| formula | symmetry | system | theory | remark | result |
|---|---|---|---|---|---|
| In-Ga-Zn oxide (amorphous, 1:1:2 metal atomic ratio) | - | O atom (bonded to 1 In and 2 Zn; 2.76 Å from the defect) at interstitial H (charge -1; as a hydroxyl; nearest metals Ga at 2.5 Å, Zn at 2.8 Å, In at 2.9 Å, Ga at 3.0 Å and Zn at 3.3 Å) | HSE06 on r2SCAN geometries | such values missed their lab check; a learned potential made the glass; metals trap two of the electrons, and in HSE06 such forms are almost never as stable as charge +1; includes a lasting rearrangement of the glass | ¹⁷O NMR quadrupolar coupling parameter C_Q 3.48 MHz |
| H at an interstitial site in amorphous In-Ga-Zn oxide (In:Ga:Zn = 2:3:1 at. ratio) | - | charge state +1, H forms a hydroxyl on an O with two Ga neighbours (1.87, 2.26 Å) and one In (2.32 Å), nearest other O 1.61 Å from H | r2SCAN | a learned potential made the glass; this method's wavenumbers just missed their lab check | harmonic wavenumber of the O–H stretching mode 3093 cm^-1; bond length d(O-H) 0.993 Å; q_Bader(H) 0.62 e |
| 5L-WS2 in the AbA/CaC/AbA/CaC/AbA configuration | - | atomic planes listed from the bottom, A/B/C for anions and a/b/c for cations | r2SCAN+rVV10 | not checked against measurements | ΔV (electrostatic potential averaged over atomic sites, layer 5 − layer 4, counted from the bottom) -60.4 mV; interlayer charge transfer (electrons moving from layer 4 up to layer 5) 1.73 ×10¹² cm⁻² |
| niobium disilicide (NbSi2) | P6222, no. 180 | free-standing [10-10] NW (diameter 0.45 nm), periodic Nb3Si6 cell of 9 atoms, current parallel to the wire, at 300 K | PBEsol on rescaled r2SCAN geometries | not checked against measurements; partly reconstructed from the ideal cut; very sensitive to the Fermi level | ballistic Landauer conductance 1.47 G₀; specific ballistic conductance G_b/A 0.726 ×10¹⁵ S/m²; Sharvin conductance per unit area relative to the bulk value 2.08; conductivity ratio σ/σ_bulk assuming equal, constant relaxation times 3.19 |
| wurtzite gallium nitride | - | Ca atom occupying a Ga lattice site, charge state -1, free-carrier scattering neglected, defect concentration 1 × 10²⁰ cm⁻³, T = 300 K, RTA | HSE06 (partly with r2SCAN force constants) + T-matrix and Boltzmann transport | the same calculation in r2SCAN missed its lab check on dopants that give free carriers; the defect's scattering is probably a little low | phonon frequency f_50 at 50% of the accumulated κ_ph 2.5 THz; MFP below which phonons contribute 50% of the lattice thermal conductivity 420 nm |
| reaction of an adsorbed hydrogen atom with Ti(CH3)2* to produce surface-bound Ti(CH3) and CH4 species on the Si-terminated C49-TiSi2(021) facet (unit cell with a < c < b) | - | - | harmonic transition-state theory on optB88-vdW//rev-vdW-DF2 | the same calculation in rev-vdW-DF2 missed its lab check on barriers; a bond is so stretched that an adsorbate may be little more than its pieces; the barrier may be far too high, as the path may not begin at the reactant's lowest pose; the path may not begin at the reactant's pose | log10 of the forward rate constant in s⁻¹ at 200 °C, per site at unit coverages 2.2; log10 of the forward rate constant in s⁻¹ at 300 °C, per site at unit coverages 4.3; log10 of the forward rate constant in s⁻¹ at 400 °C, per site at unit coverages 5.7 |
| polar orthorhombic (Pca21) Hf0.5Zr0.5O2 with La on 6.25% of the cation sites and F on 3.12% of the anion sites | - | stress-free, one quasi-random Hf15Zr15La2O62F2 cell, uniform polarization reversal through the tetragonal structure | r2SCAN | not checked against measurements | ferroelectric switching barrier 50.8 meV per formula unit; energy of the polarization-reversed state with respect to the starting state, for a fixed dopant arrangement 14.0 meV per formula unit; ½ΔP on switching, c-axis component 46.3 μC/cm² |
| clean ruthenium (0001) surface | - | inhibitor layer of 1,3-diisopropylimidazol-2-ylidene (bound by IiPr → C9H15N2* + ½ H2), A = 1.57 nm², θ = 0.6 molecules nm⁻² | r2SCAN+rVV10 | - | average length of the N–Ru bonds anchoring the molecules to the surface 2.19 Å; average length of the C–Ru bonds anchoring the molecules to the surface 2.23 Å; mean Q_Bader of a molecule's largest adsorbed fragment -0.48 e; Δμ_z of the cell relative to the uninhibited surface, with z along the outward normal and positive meaning positive end outward 1.13 e Å |